## aqueous cleavage of the Si-O bond of SiF3-OSi(CH3)3 (a cluster model of a silylated oxide or low-k film) by acid hydrolysis with H3O⁺, 3 extra explicit H2O, [etchant] = 1 M, associative pathway
ωB97M-V/SMD//B3LYP-D4 results
remark: this method missed its lab check
activation free energy at 25 °C (largest rise from the reactants or any earlier minimum): 75.6 kJ mol⁻¹
decadic logarithm of the Eyring–Polanyi rate per bond in s⁻¹ at 25 °C with etchant at 1 mol dm⁻³: -0.5
log k<sub>2</sub> (Eyring, per bond, k<sub>2</sub> in M⁻¹ s⁻¹, 25 °C, infinite dilution): -0.5

## bare W(110), ordered monolayer of the phosphonic acid C10H6F17O3P (R-PO(OH)2 → RPO3* + H2, R = 1H,1H,2H,2H-perfluorodecyl), 2.83 molecules per nm², 1 per cell
rev-vdW-DF2 results
remark: not checked against measurements
reaction energy per molecule relative to the uncoated surface and gas-phase molecules (negative = favorable): -3.90 eV
SAM formation energy per area vs the unfunctionalized surface and gas-phase precursor (favorable when negative): -11.0 eV/nm²
work function of the bare surface: 5.08 eV

## β-Si3N4 [P63/m], interstitial Pt, charge +1, spin 1/2, about Ci symmetry, nucleus: Si with 4 N at 1.73 to 1.74 Å, 5.65 Å from the atom with the most spin, mean of 2 alike
DD-PBE0 on HSE06 geometries results
N↑ − N↓ in the atom's Voronoi cell: 0.000 electrons

## clean monoclinic ZrO<sub>2</sub>(-111) slab, surface Zr atom (bonded to 6 O, and to N of the adsorbate; 1.1 Å below the adsorbate-free surface's top heavy atom) beside intact adsorbed aniline, 0.75 nm⁻² coverage
PBEsol ΔSCF on r2SCAN+rVV10 geometries results
remark: its lab check passed, but had no case like this; less sure for a transition metal in a compound
zirconium 3d5/2 core-electron binding energy shift (ΔCEBE) from the same level in the substrate: 0.07 eV

## H<sub>2</sub>S adsorbed on fluorinated bixbyite Y<sub>2</sub>O<sub>3</sub>(111) with 3.1 bridging F per nm², 0.52 intact molecules per nm²
RPA@PBEsol//r2SCAN+rVV10 results
remark: not checked against measurements; at best metastable, as a reacted form is lower in r2SCAN+rVV10
E<sub>ads</sub> (negative for stable adsorption): -0.56 eV

## the gas-phase reaction RhF6 → RhF4 + F2
rev-vdW-DF2//PBE0-D3(BJ) results
remark: not checked against measurements
molar reaction enthalpy at 298 K: 295.4 kJ mol⁻¹

## aminated m-HfO<sub>2</sub>(001) (3.8 μ-NH<sub>2</sub> nm⁻², 3.8 μ-OH nm⁻²), O atom (bonded to C, and to 2 Hf of the surface) of intact adsorbed acetic acid, 0.95 nm⁻² coverage
r2SCAN on r2SCAN+rVV10 geometries results
remark: the surface is metastable, as it has a lower form; at best metastable, as a reacted form is lower; a bond of the surface opens
net Bader charge of the oxygen atom in the ground state: -1.27 e
q<sub>Bader</sub>(O) with the core hole (hole charge included): -0.75 e
Bader electron gain ΔN of the adsorbate in response to core ionization (overestimates the transferred charge): 0.36

## amorphous In-Ga-Zn-O (In:Ga:Zn = 1:3:6), O atom (bonded to 3 Zn; 3.23 Å from the defect) at interstitial H (charge -1; as H on metal; nearest metals Ga at 1.6 Å, Zn at 1.9 Å, Zn at 2.6 Å, Ga at 2.7 Å and Ga at 3.1 Å)
r2SCAN meta-GGA results
remark: not checked against measurements; a learned potential made the glass; usually not the lowest form at this charge; without the cell's charged background, about 0.2 eV higher per unit of positive charge; with the core hole its sign may differ
initial-state contribution to the O 1s binding energy shift from the average over O atoms in the defect-free film: -0.48 eV
initial-state ΔBE(O 1s) vs. the same atom without the defect: 0.01 eV

## AlN(10-10) passivated with one NH<sub>2</sub> group per top-layer Al and one H atom per top-layer N, reaction N-AlMeCl* + NH2 → N-AlCl(CH2)* + NH3 (hydrogen abstraction by a radical; following N-H* + AlMe2Cl → N-AlMeCl* + CH4; the grafted Al is bonded to one N and one NH2 of the surface), A<sub>cell</sub> = 0.93 nm²
r2SCAN+rVV10 results
remark: not checked against measurements; no other adsorption site was searched
energy of adsorption of the unreacted species (exothermic taken as negative): -0.23 eV

## amorphous In-Ga-Zn-O (In:Ga:Zn = 1:1:2), O atom (bonded to 1 In and 3 Zn; 2.68 Å from the defect) at interstitial H (charge -1; as H on metal; nearest metals Ga at 1.6 Å, Zn at 2.1 Å, Zn at 3.0 Å, In at 3.2 Å and Zn at 3.3 Å)
LAK on r2SCAN geometries results
remark: such values missed their lab check; a learned potential made the glass; usually not the lowest form at this charge; includes a lasting rearrangement of the glass
C_Q(¹⁷O): 3.57 MHz

## HfC [Fm-3m], H migration by the interstitial mechanism, no tunneling, under 1 bar of H2, as if the solution stayed dilute and no compound formed
RPBE + harmonic transition-state theory on rescaled r2SCAN geometries and vibrations results
remark: not checked against measurements
log10 P (permeability in atoms/m/s, T = 100 °C): -2.7
log10 P (permeability in atoms/m/s, T = 400 °C): 6.9
log10 P (permeability in atoms/m/s, T = 800 °C): 11.4

## gas-phase reaction Ru(iPr-amd)2 → Ru(iPr-amd) + iPr-amd, iPr-amd: N,N'-diisopropylacetamidinato
PBE0-D3(BJ) results
shortest Ru-N bond to the ligand that leaves, measured in the reactant before dissociation: 2.071 angstrom
longest Ru-N bond length to the leaving ligand in the reactant: 2.082 angstrom
total Wiberg-Mayer bond index to the leaving ligand: 0.98
Q<sub>Bader</sub>(L), L = leaving ligand, reactant geometry: -0.49 e
electronic bond dissociation energy without fragment relaxation: 477 kJ mol⁻¹

## single Li atom on freestanding 1T-HfS<sub>2</sub> monolayer with two S vacancies at nearest sites on opposite faces
rev-vdW-DF2 on r2SCAN+rVV10 geometries results
remark: the same calculation in r2SCAN+rVV10 missed its lab check
energy at the penetration transition state, referenced to the free atom: -0.81 eV
energy difference between the penetration transition state and an adatom on the pristine sheet, positive if the transition state is higher: 2.02 eV

## tungstenite (WS<sub>2</sub>) [P6<sub>3</sub>/mmc, no. 194], Sc<sub>W</sub>
r2SCAN+rVV10 results
Bader charge on Sc for defect charge state q = 0: 1.66 e
Bader charge on Sc for defect charge state q = -1: 1.64 e
Bader charge on Sc for defect charge state q = -2: 1.63 e
Bader charge on Sc for defect charge state q = -3: 1.61 e

## neutral B atom interacting with a neutral In atom in vacuum, lowest-energy electronic state found
scalar-relativistic r2SCAN results
gap from the lowest to the next electron configuration found with the atoms 0.2 Å apart: 0.10 eV
gap from the lowest to the next electron configuration found with the atoms 0.25 Å apart: 0.46 eV
gap from the lowest to the next electron configuration found with the atoms 0.3 Å apart: 0.79 eV
gap from the lowest to the next electron configuration found with the atoms 0.35 Å apart: 0.16 eV
gap from the lowest to the next electron configuration found with the atoms 0.4 Å apart: 0.09 eV
gap from the lowest to the next electron configuration found with the atoms 0.45 Å apart: 0.62 eV

## the reaction CH3C(C)(CH3)NH2* → CH3C(CH3)NH2* + C* on Rh(111)
harmonic transition-state theory on r2SCAN+rVV10//rev-vdW-DF2 results
remark: the same calculation in rev-vdW-DF2 missed its lab check on barriers; the barrier may be too low, as DFT didn't follow the whole path; the slab's lower magnetic state isn't used
log10 of the rate constant of the forward reaction in s⁻¹ at 200 °C: 1.9
log10 of the rate constant of the forward reaction in s⁻¹ at 300 °C: 4.1
log10 of the rate constant of the forward reaction in s⁻¹ at 400 °C: 5.6
log10 of the reverse rate constant in s⁻¹ at 300 °C, per site at unit coverages: 4.9

## amorphous SiO2 with 4.1 OH per nm², reaction O-H* + Ru(PhEt)(Et-chd) → O-Ru(PhEt)(Et-chd·H)* (Ru(PhEt)(Et-chd) = (1-ethyl-1,4-cyclohexadiene)(ethylbenzene)ruthenium) at a full inhibitor layer of acetic acid (bound by AcOH + OH* → C2H3O2* + H2O; 3.4 per nm²), less one molecule per cell,, 1.45 nm² cell, gas at 10 Pa
transition-state theory on r2SCAN+rVV10 results
remark: not checked against measurements; a spectator ligand has slipped on or left its metal; an unconfirmed saddle; crowded by its periodic images; one patch of a glass that a learned potential made; the product can fall back, so it assumes a further step that takes 1 s; the slab has a lower form; with estimated vibrations
log10 of the net rate per site in s⁻¹ at 150 °C, ignoring competing reactions: -19.2
log10 of the net rate per site in s⁻¹ at 250 °C, ignoring competing reactions: -18.7
log10 of the net rate per site in s⁻¹ at 350 °C, ignoring competing reactions: -18.3

## gaseous TaF4(OiPr), name: tetrafluoro(isopropoxo)tantalum
ωB97M-V//ωB97X-D3(BJ) results
remark: not checked against measurements
vertical ionisation energy (VIE): 11.87 eV
IE_ad: 10.18 eV
adiabatic electron affinity (AEA): 0.82 eV
vertical detachment energy (VDE) of the anion: 2.09 eV

## the reaction CHCHCCHCHO* + O* → CHCHCCHCO* + OH* on Cu(111)
rev-vdW-DF2 results
remark: not checked against measurements
energy change of the surface reaction, each species adsorbed on its own: -0.10 eV

## the gas-phase ligand exchange SiCl(CH3)3 + BH3 → SiH(CH3)3 + BH2Cl
PBE0-D3(BJ)//ωB97X-D3(BJ) results
remark: not checked against measurements
ΔH of reaction at 298 K: 12.3 kJ mol⁻¹

## a 4-layer stack of MoSe2 in AbA BcB CaC AbA stacking, sites lettered from the bottom, anions in capitals, doped by two symmetric gates, carriers at 300 K, atoms held fixed, steps are vacuum above minus below, each extrapolated to the plane midway between the outermost atoms
DFT-LDA results
remark: the same calculation in r2SCAN+rVV10 missed its lab check
electrostatic potential step Δφ at a 2D hole density of 3×10¹³ cm⁻²: -88.1 mV
electrostatic potential step Δφ at a 2D hole density of 1×10¹³ cm⁻²: -150.7 mV
electrostatic potential step Δφ at a 2D hole density of 0.3×10¹³ cm⁻²: -188.9 mV
electrostatic potential step without doping: -208.0 mV
out-of-plane potential step at electron sheet concentration n<sub>s</sub> = 0.3×10¹³ cm⁻²: -189.4 mV
out-of-plane potential step at electron sheet concentration n<sub>s</sub> = 1×10¹³ cm⁻²: -151.2 mV

## Hf<sub>0.5</sub>Zr<sub>0.5</sub>O<sub>2</sub> in the polar orthorhombic Pca2_1 phase, +3% biaxial strain relative to the polar phase's (111) plane, lowest-energy orientation for this phase, one Hf<sub>16</sub>Zr<sub>16</sub>O<sub>64</sub> SQS cell
r2SCAN+rVV10 results
remark: not checked against measurements
shortest cell edge in the pseudocubic setting: 5.105 angstrom
intermediate pseudo-cubic cell parameter: 5.112 angstrom
largest pseudocubic lattice parameter: 5.324 angstrom

## Ir [Fm-3m, no. 225], self-supporting film (orientation (110), thickness 0.41 nm), conduction along [001] at 300 K, 3 atomic planes thick
PBEsol on rescaled r2SCAN geometries results
remark: not checked against measurements
ballistic conductance per width G/W at -0.2 eV relative to the Fermi level: 5.71 G₀/nm
ballistic conductance per width G/W at -0.1 eV relative to the Fermi level: 5.47 G₀/nm
ballistic conductance per width G/W at +0.1 eV relative to the Fermi level: 11.4 G₀/nm
ballistic conductance per width G/W at +0.2 eV relative to the Fermi level: 10.7 G₀/nm

## bromine-terminated silicon (100) in the 2×1 reconstruction (one Br at each end of every dimer), one impact of a neutral 25 eV H atom, incident along the normal, aimed at a point 0.1 Å from the highest Si atom, on a line that passes 0.77 Å from Br 2.1 Å above the top and 0.10 Å from Si at the top, slab at 0 K, at the moment of the greatest force on the projectile
r2SCAN molecular dynamics results
remark: one trajectory, not a mean
instantaneous force on the projectile: 75.9 eV/Å
projectile–nearest Si distance: 0.76 angstrom
vertical distance of the projectile below the host's top atom (negative above it): -0.51 angstrom
kinetic energy of the projectile: 7.43 eV